CH2CH adsorbed on Al/Ru-terminated RuAl(110)
functional: rev-vdW-DF2
remark: some starts fell apart, so it may be short-lived
minimum adsorbate–surface C–Ru distance: 2.08 Å
minimum adsorbate–surface C–Al distance: 2.23 Å
r_max(C–H), adsorbate-internal bonds: 1.12 Å
C–C bond length in the adsorbate: 1.44 Å

CH2OH(ads) on O-precovered Ru(0001) with an O areal density of 11.8 × 10^14 cm⁻², lateral cell area: 1.02 nm²
functional: rev-vdW-DF2
minimum adsorbate–surface C–Ru distance: 2.23 Å
intra-adsorbate C–H bond length: 1.10 Å
intra-adsorbate C–O bond length: 1.38 Å
intra-adsorbate O–H bond length: 0.98 Å